Calculated properties

tetragonal Ga$_2$AuPdCa in I$\bar{4}$m2, no. 119
functional: r²SCAN
abs. cross section per particle volume (small sphere in water, 400–700 nm): 36 μm²/μm³
abs. cross section per particle volume (small sphere in water, 700–1350 nm): 3.5 μm²/μm³

tetragonal PtNi$_3$Sr$_2$Sb$_4$ in P$\bar{4}$m2, no. 115
functional: r²SCAN
abs. cross section per particle volume (small sphere in water, 400–700 nm): 23 μm²/μm³
abs. cross section per particle volume (small sphere in water, 700–1350 nm): 8.0 μm²/μm³

Zr3Bi in P4/mmm
functional: r²SCAN
abs. cross section per particle volume (small sphere in water, 400–700 nm): 15 μm²/μm³
abs. cross section per particle volume (small sphere in water, 700–1350 nm): 5.0 μm²/μm³

orthorhombic In$_8$Ba$_3$Ge$_3$ in Immm, no. 71
functional: r²SCAN
abs. cross section per particle volume (small sphere in water, 400–700 nm): 14 μm²/μm³
abs. cross section per particle volume (small sphere in water, 700–1350 nm): 4.1 μm²/μm³

tetragonal ZnRhMg$_2$Ba in P4/mmm, no. 123
functional: r²SCAN
abs. cross section per particle volume (small sphere in water, 400–700 nm): 18 μm²/μm³
abs. cross section per particle volume (small sphere in water, 700–1350 nm): 13 μm²/μm³

monoclinic In$_2$Pt$_2$Sr in P2$_1$/m, no. 11
functional: r²SCAN
abs. cross section per particle volume (small sphere in water, 400–700 nm): 26 μm²/μm³
abs. cross section per particle volume (small sphere in water, 700–1350 nm): 4.7 μm²/μm³

tetragonal InRh$_5$Mg$_4$ in P4/mmm, no. 123
functional: r²SCAN
abs. cross section per particle volume (small sphere in water, 400–700 nm): 24 μm²/μm³
abs. cross section per particle volume (small sphere in water, 700–1350 nm): 6.8 μm²/μm³

MoPt2Cu in P4/mmm
functional: r²SCAN
abs. cross section per particle volume (small sphere in water, 400–700 nm): 9.2 μm²/μm³
abs. cross section per particle volume (small sphere in water, 700–1350 nm): 3.4 μm²/μm³

tetragonal Pt$_4$TiCa$_2$Ge$_3$ in P$\bar{4}$m2, no. 115
functional: r²SCAN
abs. cross section per particle volume (small sphere in water, 400–700 nm): 18 μm²/μm³
abs. cross section per particle volume (small sphere in water, 700–1350 nm): 6.9 μm²/μm³

orthorhombic PtTe$_2$ in Pnma, no. 62
functional: r2SCAN+rVV10
abs. cross section per particle volume (small sphere in water, 400–700 nm): 14 μm²/μm³
abs. cross section per particle volume (small sphere in water, 700–1350 nm): 4.3 μm²/μm³

tetragonal GaPd$_6$Sb in P4/mmm, no. 123
functional: r²SCAN
abs. cross section per particle volume (small sphere in water, 400–700 nm): 12 μm²/μm³
abs. cross section per particle volume (small sphere in water, 700–1350 nm): 2.7 μm²/μm³

monoclinic AgGeTeS in Cm, no. 8
functional: r2SCAN+rVV10
abs. cross section per particle volume (small sphere in water, 400–700 nm): 13 μm²/μm³
abs. cross section per particle volume (small sphere in water, 700–1350 nm): 4.0 μm²/μm³

orthorhombic InMgCa in Pnma, no. 62
functional: r²SCAN
abs. cross section per particle volume (small sphere in water, 400–700 nm): 20 μm²/μm³
abs. cross section per particle volume (small sphere in water, 700–1350 nm): 5.4 μm²/μm³

orthorhombic CuRh$_6$Nb$_5$ in Immm, no. 71
functional: r²SCAN
abs. cross section per particle volume (small sphere in water, 400–700 nm): 9.0 μm²/μm³
abs. cross section per particle volume (small sphere in water, 700–1350 nm): 3.2 μm²/μm³

BaSr2Ir in Cmcm
functional: r2SCAN+rVV10
abs. cross section per particle volume (small sphere in water, 400–700 nm): 24 μm²/μm³
abs. cross section per particle volume (small sphere in water, 700–1350 nm): 8.0 μm²/μm³

monoclinic Al$_2$Mo$_3$Si$_4$ in C2, no. 5
functional: r²SCAN
abs. cross section per particle volume (small sphere in water, 400–700 nm): 6.8 μm²/μm³
abs. cross section per particle volume (small sphere in water, 700–1350 nm): 2.6 μm²/μm³